First-principles data

An Al atom (bonded to 3 O at 1.77 to 1.78 Å and 1 Si at 2.39 Å; 1.6 Å from the defect's centre; 2.0 Å into the amorphous Al2O3 from the interface) at an O vacancy (charge 0; 0.6 Å into the amorphous Al2O3 from the interface) in a stack of all-amorphous Al2O3-on-SiO2 stack was studied in r2SCAN ΔSCF on HSE06 geometries (remark: atoms' shifts narrowly missed their lab check; one small model of the interface; the frozen core made Al's shifts 12% off in test molecules), where its core-level Al 2p binding-energy shift (relative to the mean line inside the amorphous Al2O3 without the defect) equals -1.02 eV.